Simulation summary

a-Al₂O₃ on a-In₃GaZn₂O₈, added F atom (bonded to 2 Al at 1.80 to 1.97 Å with an angle of 103°; 5.1 Å into the amorphous Al2O3 from the interface) at an O vacancy with added F (charge +1; 5.1 Å into the amorphous Al2O3 from the interface) in a stack by PBEsol ΔSCF on HSE06 geometries (remark: atoms' shifts narrowly missed their lab check; one small model of the interface) => core-level F 1s binding energy (on a scale that puts the mean O 1s line of the amorphous Al2O3 at 531 eV, calibrated to one measured line of each element) 687.02 eV
the reaction Co(tmeda)Cl2* + SiI3* → Co(tmeda)Cl* + SiClI3* on Si-terminated CoSi2(111), tmeda: tetramethylethylenediamine by harmonic transition-state theory on rev-vdW-DF2 (remark: this method missed its lab check on barriers; close to its periodic image, so may depend on the cell's size; the path may rise further; the barrier may be far too high, as the path may not begin at the reactant's lowest pose; only an estimate, as no saddle converged) => log10 of the forward rate constant in s⁻¹ (200 °C, per site at unit coverages) -6.4, log10 of the forward rate constant in s⁻¹ (300 °C, per site at unit coverages) -3.1, log10 of the forward rate constant in s⁻¹ (400 °C, per site at unit coverages) -0.7
AlAs [F-43m, no. 216], recoiling As atom, [-0.2 -1 -0.57] recoil in a 144-atom cell at 0 K, 4-fold Al coordination, launched 29° from the vector to a bonded neighbour, initial line of flight passing 1.2 Å from the Al atom 2.1 Å ahead by r²SCAN molecular dynamics (remark: not checked against measurements; from the kinematics of one head-on collision with a free atom) => minimum Xe ion energy to give the threshold recoil (for any lasting damage) 30.7 eV, minimum electron energy to give the threshold recoil (for any lasting damage) 608 keV
a-SiO₂ with 2.1 OSiMe3/nm² and 2.1 OH/nm², C atom (in C4H8O; bonded to 2 H and 2 C; one of 2 alike) of reacted butanal (turned into C5H11O (with CH3 from the slab, on Si)), surface coverage 0.69 nm⁻² by r²SCAN+rVV10 (remark: one small patch, and a learned potential made the glass; the surface is metastable, as it has a lower form; other products may be lower) => bond length C-H 1.10 Å, bond length C-C 1.52 Å, height above the adsorbate-free surface's top heavy atom 0.0 Å
GaN(10-10) terminated by one OH per top Ga and one H per top N, loaded with 8.1 HCl/nm², removal of one surface atom as NH3(g), 0.99 nm² slab cell by RPBE//r²SCAN+rVV10 (remark: not checked against measurements; a rebuilt layer, which a real surface needn't reach; an upper bound) => removal energy (at the easiest site found, with any ligands taken from the surface) 1.95 eV
reaction SiHCl3* → SiCl3* + H* on Si-terminated IrSi(011) (axes b < a < c) precovered with 2.5 CH2CHCH2 per nm², slab cell with a surface area of 1.57 nm² by harmonic transition-state theory on r²SCAN+rVV10//rev-vdW-DF2 (remark: the same calculation in rev-vdW-DF2 missed its lab check on clean surfaces' barriers; the saddle has no imaginary mode on a rigid slab; may be too fast, as any rise to the separated fragments isn't counted) => log10 of the forward rate constant in s⁻¹ (200 °C) 2.7, log10 of the forward rate constant in s⁻¹ (300 °C) 4.4, log10 of the forward rate constant in s⁻¹ (400 °C) 5.5, log10 of the reaction probability per collision from the gas (300 °C, if the layer doesn't block it) -8.3
OH/H-terminated Si(100)-(2×1) (one of each per dimer, all OH on the same side of the dimer row), reaction O-H* + Si2Cl6 → O-Si(SiCl3)Cl2* + HCl (first ligand exchange; SiCl3 = trichlorosilyl), A_cell = 1.18 nm² by transition-state theory on HSE06-D3(BJ)//r²SCAN+rVV10 with a CCSD(T) cluster correction (remark: r2SCAN+rVV10 missed its lab check on barriers; a higher saddle may lie on the way; a lower path may exist) => log10 of the rate constant of crossing the barrier in s⁻¹ (from the adsorbed state, 300 °C) 7.2, log10 of the rate constant of crossing the barrier in s⁻¹ (from the adsorbed state, 400 °C) 7.9
amorphous In-Ga-Zn oxide (In:Ga:Zn = 2:1:3), In atom (with a share of the trapped electrons; neighbours O at 2.08, 2.12 and 2.31 Å; nearest metal Zn at 2.61 Å; 1.79 Å from the defect) at an O vacancy holding one H (charge -1; as H on metal; the missing O was bonded to 2 In and 2 Zn; nearest metals Zn at 1.7 Å, In at 1.8 Å, Zn at 2.0 Å, In at 2.4 Å and In at 3.5 Å) by r²SCAN ΔSCF (remark: not checked against measurements; a learned potential made the glass; it may ionize in a larger cell; metals trap two of the electrons, and in HSE06 such forms are almost never as stable as charge +1; without the cell's charged background, about 0.2 eV higher per unit of positive charge) => core-level In 3d binding-energy shift (relative to its element's mean in the defect-free film) -0.65 eV
the gas-phase silylation ScCp2Cl + Si2H6 → Sc(SiH3)Cp2 + SiH3Cl by ωB97M-V//ωB97X-D3(BJ) => Eckart tunneling factor at the highest transition state (100 °C) 1, Eckart tunneling factor at the highest transition state (200 °C) 1, Eckart tunneling factor at the highest transition state (300 °C) 1, Eckart tunneling factor at the highest transition state (400 °C) 1
substitutional N on an O site near the amorphous Al₂O₃/amorphous InGaZnO₄ interface, 1.4 Å deep in the a-Al₂O₃ layer measured from interface 2, bonded to 3 Al by HISS (remark: one site in one model; shallow levels aren't counted; includes a wider rearrangement of the stack; a more oxidized form may be more stable; a charge that is stable in HSE06 wasn't tried in r2SCAN) => stable charge with the Fermi level at the VBM of amorphous InGaZnO4 5 e, stable charge with the Fermi level at the CBM of amorphous InGaZnO4 -1 e
BPSG with an atomic ratio B:P:Si = 3:2:14 (modeled as Si₂₈B₆P₄O₇₅), reaction P=O + H2 → P(H)-OH of one molecule with one P=O bond, one typical 1.45 Å bond, attacked P center with r_P–O = 1.45/1.57/1.57/1.58 Å, O of P=O coordinated by 1 P by r²SCAN+rVV10 (remark: the glass is a bond-switching model) => zero-point correction to the energy of the molecule beside the bond before it reacts (relative to the free gas and the empty glass) 0.07 eV, zero-point correction to the transition-state energy (relative to the free gas and the empty glass) 0.10 eV, zero-point correction to the reaction energy (from the free gas and the empty glass) 0.33 eV
a shorted capacitor of polar (Pca21) Hf0.5Zr0.5O2 (001) between Mo(110) electrodes, 8 cation planes thick, ordered alloy, bcc Mo strained to fit the film, abrupt single-domain model, polarization counted from cubic fluorite, with 1 O removed for each outermost cation at its top interface, at the bottom electrode by r²SCAN+rVV10 (remark: this method missed its lab check; includes any change in the interface's bonding) => change in the electron barrier on polarization switching (pointing away from the electrode minus toward it) -0.23 eV, effective screening length -0.021 Å
amorphous phase of La₂O₃, reaction La-O + NH3 → La-NH2 + H-O of one molecule with one La-O bond, one typical reaction site, bond length 2.46 Å, first shell of the attacked La: 7 O, of the leaving O: 4 La at 104°, 106° and 135° to the bond by r²SCAN+rVV10 (remark: a learned potential made the glass; the attacked bond doesn't fully break) => calculated gap of the cell at Γ (at the transition state) 3.90 eV, calculated gap of the cell at Γ (in the product) 3.92 eV
amorphous In-Zn-O with In:Zn = 5:1, H atom (neighbours Zn at 1.75 Å (which has 4 O), In at 2.06 Å (5 O), In at 2.13 Å (5 O), In at 2.30 Å (4 O); nearest O at 2.41 and 2.47 Å) at an O vacancy with one H 3.4 Å away (charge -1; as H on metal; the missing O was bonded to 3 In and 1 Zn; the metals nearest to the vacant site are In at 1.7 Å, In at 2.0 Å, In at 2.4 Å, In at 2.5 Å and Zn at 3.7 Å) by LAK on r²SCAN geometries (remark: such values missed their lab check, which had only other elements; a learned potential made the glass; the structure isn't a minimum in HSE06; it may ionize in a larger cell; metals trap two of the electrons, and in HSE06 such forms are almost never as stable as charge +1) => quadrupole coupling C_Q of ²H 0.020 MHz, field-gradient asymmetry η 0.85
BN [F-43m], Rh on B's site, in the growth that favours it most, with chemical potentials relative to the elements of 0 eV for Rh and -1.6 eV for B by r²SCAN with HSE06 band edges (remark: not converged with the cell's size; not checked against measurements) => formation energy with Fermi level at valence band top (charge +1) 7.17 eV, formation energy with Fermi level at valence band top (charge 0) 9.79 eV, formation energy with Fermi level at valence band top (charge -1) 13.38 eV, formation energy with Fermi level at valence band top (charge -2) 18.94 eV, formation energy with Fermi level in mid gap 9.79 eV
wurtzite AlN [P63mc], B on Al's site next to a vacancy of Al, charge 0, C1 symmetry, atom: the defect's B, with 4 N as neighbours by HSE06 at r²SCAN's lattice (remark: the ground state's spin is unsure) => single-atom (Einstein) wavenumber (stiffest axis, with all other atoms held) 732 cm-1
cubic diamond (C), substitutional Na dopant (Na_C), neutral defect with 3 unpaired electrons by HSE06 (partly with r²SCAN force constants) + T-matrix (remark: not checked against measurements; leaves out scattering by the defect's spin or reorientation; from a small supercell, whose images affect the defect strongly; rough, as an atom is too loosely held to be harmonic) => lowest resonant phonon-scattering frequency (sharp or broad, from the scattering phase shifts) 2.4 THz
ordered Hf₀.₅Zr₀.₅O₂ [Pc, no. 7], N–Al complex (N_O–Al_Hf), polar orthorhombic phase, Hf and Zr in alternate (001) planes, charge -1, spin 1/2, on the O site with 2 Hf and 1 Zr at a mean 2.11 Å, about C1 symmetry, nucleus: O with 1 Al at 1.99 Å, 1 Hf at 2.01 Å and 1 Zr at 2.14 Å, 2.64 Å from the atom with the most spin by HSE06 (remark: this charge is never the stable one) => isotropic ¹⁷O hyperfine coupling a -7.96 MHz, axial ¹⁷O hyperfine coupling b (A∥ = a + 2b) -4.21 MHz, net spin on the atom (in its Voronoi cell) 0.023 electrons, net s spin on the atom (in its PAW sphere) 0.001 electrons, net p spin on the atom (in its PAW sphere) 0.019 electrons
In_2 on clean rutile TiO₂(110), lowest-energy structure found, unreacted with the surface by r²SCAN+rVV10 (remark: this method missed its lab check; depends on the slab's thickness) => binding energy per atom against isolated adatoms (positive if bound) -0.18 eV, energy to detach one atom as an isolated adatom -0.35 eV, binding energy per atom against free atoms (positive if bound) 2.54 eV
O vacancy near the interface of HfO2/SiO2 on Si(001) (model 2), d = 3.1 Å on the amorphous HfO₂ side of interface 3 (second SiO₂/HfO₂ interface), coordinated by 3 Hf by HSE06 (remark: one site in one model; this method missed its lab check) => isotropic Hf-177 hyperfine coupling of the atom with the most spin (charge state +1) 316.9 MHz
a-InGaZnO (In:Ga:Zn = 2:3:1), O atom (of a hydroxyl; neighbours Ga at 1.93 Å (which has 4 O), Ga at 2.17 Å (5 O); H at 0.971 Å; 0.97 Å from the defect) at interstitial H (charge +1; as a hydroxyl; nearest metals Ga at 2.4 Å, Ga at 2.7 Å, Ga at 2.7 Å, Ga at 3.4 Å and In at 3.5 Å) by LAK on r²SCAN geometries (remark: such values missed their lab check; a learned potential made the glass) => quadrupole coupling C_Q of ¹⁷O -5.99 MHz, field-gradient asymmetry η 0.51
interstitial Co in amorphous Si₄O₅N₂, Fermi energy at midgap by PBEsol on r²SCAN geometries (remark: not checked against measurements; a learned potential made the glass; charge or spin leaves the guest in some cells) => most stable charge state 0.00 e
a-ZrO₂ on a-Al₂O₃, Zr atom (bonded to 6 O at 1.94 to 2.37 Å; 2.1 Å from the defect's centre; 0.4 Å into the amorphous ZrO2 from the interface) at an O vacancy (charge +2; 0.5 Å into the amorphous Al2O3 from the interface) in a stack by r²SCAN ΔSCF on HSE06 geometries (remark: atoms' shifts narrowly missed their lab check; one small model of the interface; includes a wider rearrangement of the stack; not converged with the cell's size) => core-level Zr 3d binding-energy shift (relative to the same atom without the defect) 0.39 eV
reaction intermediate for the protolytic cleavage MoOCl₃ + N₂H₄ → MoO(NH₂NH)Cl₂ + HCl (gas phase), doublet, whose only reacting bonds are the old H-N and the new Mo-N, off the path by ωB97X-D3(BJ) => Mo-Cl distance (bond that the reaction breaks) 3.97 Å, Mo-Cl Mayer bond order (bond that the reaction breaks) 0.03, H-N distance (bond that the reaction breaks) 1.09 Å, H-N Mayer bond order (bond that the reaction breaks) 0.75, Mo-N distance (bond that the reaction forms) 2.10 Å, Mo-N Mayer bond order (bond that the reaction forms) 1.25
clean β-Si₃N₄(0001) surface, C atom (bonded to 3 H and C; 2.6 Å above the adsorbate-free surface's top heavy atom) of intact adsorbed AlEt3, surface coverage 0.67 nm⁻² by PBEsol ΔSCF on r²SCAN+rVV10 geometries (remark: its lab check passed, but had no case like this; the surface is metastable, as it has a lower form; at best metastable, as a reacted form is lower) => core-level C 1s binding energy (from the vacuum level of the adsorbate-free surface, calibrated to one measured line) 290.89 eV
amorphous InGaZnO4 of low density (5.24 g/cm³), Zn atom (bonded to 4 O; 2.46 Å from the defect) at an O vacancy with one H 4.2 Å away (charge -1; as H on metal; the missing O was bonded to 2 In and 1 Zn; the metals nearest to the vacant site are In at 1.6 Å, In at 1.8 Å, Zn at 2.2 Å, Zn at 2.6 Å and In at 3.4 Å) by r2SCAN (remark: not checked against measurements; a learned potential made the glass; metals trap two of the electrons, and in HSE06 such forms are almost never as stable as charge +1; without the cell's charged background, about 0.2 eV higher per unit of positive charge; with the core hole its sign may differ) => initial-state Zn 1s binding-energy shift (relative to its element's mean in the defect-free film) -0.05 eV, initial-state Zn 1s binding-energy shift (relative to the same atom without the defect) 0.34 eV
a-InGaZnO (In:Ga:Zn = 1:4:1), Ga atom (neighbours O at 1.90, 1.95, 1.95 and 2.04 Å; H at 1.70 Å; nearest metal Zn at 2.84 Å; 1.7 Å from the defect) at an O vacancy holding one H (charge +1; as H on metal; the missing O was bonded to 1 In, 1 Ga and 1 Zn; nearest metals Ga at 2.1 Å, Zn at 2.1 Å, In at 2.7 Å, Ga at 2.7 Å and Zn at 3.1 Å) by HSE06 on r²SCAN geometries (remark: such values missed their lab check; a learned potential made the glass) => quadrupole coupling C_Q of ⁷¹Ga 13.0 MHz, field-gradient asymmetry η 0.86
ordered Ga₀.₇₅Al₀.₂₅P [P-43m, no. 215], Ta-on-Ga substitution (Ta_Ga), ordered alloy, chemical potentials referenced to the elemental phases by rev-vdW-DF2 with HSE06 band edges (remark: not checked against measurements) => formation energy with Fermi level in mid gap 2.41 eV, most stable charge with Fermi level in mid gap 0.00 e
α-Al₂O₃, Hf–C complex (Hf_Al–C_O), charge 0, spin 1/2, about C1 symmetry, nucleus: Hf with 5 O at 1.99 to 2.15 Å and 1 C at 2.05 Å, part of the defect, 2.05 Å from the atom with the most spin by r²SCAN on HSE06 geometries (remark: the isotropic part lacks core polarization) => isotropic ¹⁷⁷Hf hyperfine coupling a 213 MHz, axial ¹⁷⁷Hf hyperfine coupling b (A∥ = a + 2b) 20.4 MHz
zincblende Si₀.₅Ge₀.₅ [F-43m, no. 216], Ir-on-Si substitution (Ir_Si), an ordered alloy, charge 0, spin 1/2, about C3v symmetry, nucleus: Si with 4 Ge at 2.40 Å, 7.93 Å from the atom with the most spin, mean of 3 alike by r²SCAN on HSE06 geometries (remark: rough, as it's sensitive to the k-mesh; the isotropic part lacks core polarization) => isotropic ²⁹Si hyperfine coupling a -6.37 MHz, axial ²⁹Si hyperfine coupling b (A∥ = a + 2b) -1.16 MHz
MoH2Cp2 adsorbed on Mo(321) precovered with 10.8 NH per nm², slab cell with a surface area of 1.67 nm² by RPBE//rev-vdW-DF2 (remark: the same calculation in rev-vdW-DF2 missed its lab check on clean surfaces; a pose with a barely broken bond is lower; an adsorbed state may be short-lived) => adsorption energy (negative if bound) 0.18 eV
single W adatom on Ti-substituted Cu(111) (Ti in 1/4 of the top layer) by transition-state theory on RPBE with r²SCAN+rVV10's prefactor (remark: not checked against measurements; the adatom is metastable, as it's lower once it enters or rearranges the surface; the added element's arrangement is assumed) => rate per path of hopping in the easiest direction (25 °C) 3.1e+08 s⁻¹, rate per path of hopping in the easiest direction (100 °C) 1.5e+09 s⁻¹, rate per path of hopping in the easiest direction (250 °C) 9.5e+09 s⁻¹, rate per path of hopping in the easiest direction (400 °C) 2.6e+10 s⁻¹